Computed values

formula; symmetry; system; method; remark; result; experiment
rhombohedral PtCuF₆; R-3; -; MS1; doubtful: it includes the strain energy of another functional's geometry; formation energy per atom -1.4 eV/atom; -
tetragonal AlGa₂InP₄; P-4m2; -; r2SCAN+D3(BJ); -; average volume per atom 21 Å³/atom; -
α-CaH₂; -; -; RPA@r2SCAN; -; formation energy per atom -0.6 eV/atom; formation enthalpy = -186.2 kJ/mol (298 K)
tetragonal ordered AlAs₀.₂Sb₀.₈; I-4; P = 1.5 GPa; GW (G₀W₀@HSE06); -; calculated minimum vertical band gap 2.332 eV; -
orthorhombic Cu₂MoWTa₄; Amm2; -; PET-OMAD-S (machine-learned potential); -; "arithmetic mean of the Voigt and Reuss shear moduli 75.48 GPa; Hill Young's modulus EH 201.6 GPa; Hill-averaged Poisson ratio 0.335; longitudinal wave speed cL in a polycrystal 4.505 km s⁻¹; transverse sound velocity vt of the polycrystalline aggregate 2.242 km s⁻¹; Debye temperature derived from elastic moduli 299.6 K"; -
monoclinic Hg₂Zn₃MgS₅Se; Cm; -; WC; doubtful: it includes the strain energy of another functional's geometry; formation energy per atom -0.7 eV/atom; -
tetragonal Al₄Co₅MnFe₂; I4/mmm; -; r²SCAN; -; "ρ_calc 6.623 g/cm^3; average nearest-neighbor distance ⟨dNN⟩ 2.470 Å; a-axis length 4.047 Å; lattice parameter c 17.43 Å; mean Co–neighbor distance (8 nearest neighbors) 2.478 Å; mean Mn–neighbor distance (8 nearest neighbors) 2.559 Å"; -
monoclinic Al₃CuNi₂; P2/m; -; PBEsol+DMFT; -; "largest long-lived d-shell local moment in the paramagnetic state 0.013 Bohr magnetons; max. d-shell μ_inst 0.922 Bohr magnetons; quasiparticle mass enhancement 1.101"; -
tetragonal ordered Mg₀.₅Zn₀.₅S; I-42d; uniaxial [110] strain of +1%; PET-OMat-S (machine-learned potential); without LO-TO splitting; highest optical phonon frequency at Γ 336 cm^-1; -
monoclinic Al₂GaB₂N₅; Cm; +5.4% shear, axes [001] and [010]; r²SCAN; -; lowest optical-branch frequency at the BZ center (negative for an imaginary mode) 179.5 cm^-1; -
3R-NbS₂; -; +2.25% shear, axes [11-20] and [1-100]; r2SCAN+D3(BJ); -; "average nearest-neighbor distance ⟨dNN⟩ 2.465 Å; smallest first-neighbour distance of niobium 2.463 Å; longest Nb–neighbour distance in the first coordination sphere 2.481 Å"; -
orthorhombic Ga₃Au₆NbTa₂; Cmmm; -; r²SCAN; doubtful: the cell and its end members may not have kept one structure; alloy formation enthalpy from the P4/mmm parent compounds NbAu₂Ga and TaAu₂Ga -0.714 meV/atom; -
tetragonal ordered Ir₃Si₀.₅Ge₀.₅; I-42m; uniaxial [001] strain of +1.5%; r²SCAN; -; "electronic density of states near the Fermi level (within about 0.2 eV) 0.538 states/eV per atom; strain energy Es 3.582 meV/atom; uniaxial stress (tension positive) 5.392 GPa"; -
Al5BN6; P31m; +2% uniaxial strain along [0001]; PET-OMat-S+D3(BJ) (machine-learned potential); -; average volume per atom 10 Å³/atom; -
rhombohedral ordered Cd₀.₆Zn₀.₄Te; R3m; uniaxial [11-20] strain of +1.5%; PET-OMat-S (machine-learned potential); -; "strain energy Es 0.962 meV/atom; uniaxial stress (tension positive) 0.615 GPa"; -
orthorhombic Bi₂In₂PdAg; F222; -; PBEsol; -; lowest optical-branch frequency at the BZ center (negative for an imaginary mode) 50.93 cm^-1; -